At the transition-state theory on HSE06-D3(BJ)//r2SCAN+rVV10 level, the reaction N-H* + MoO2Cl2 → N-MoO2Cl* + HCl at a full inhibitor layer of 1,2,4-triazole (bound by triazole + NH2* → C2H2N3* + NH3; 3.4 per nm²) on amorphous Si₃N₄ with 4.3 NH₂ and 4.3 NH per 100 Å² of surface (10 Pa gas pressure, 1.16 nm² cell) (remark: not checked against measurements; its edge-sharing tetrahedra may be unusually reactive; one patch of a glass that a learned potential made; other bonds change too; the slab has a lower form; with estimated vibrations) shows a decadic logarithm of the reverse reaction rate constant, k in s⁻¹, at 400 °C of 7.9, an EA (Arrhenius) for volatile product desorption at 400 °C of 0.75 eV and a base-10 logarithm of the product desorption rate constant in s⁻¹ at 400 °C of 9.9.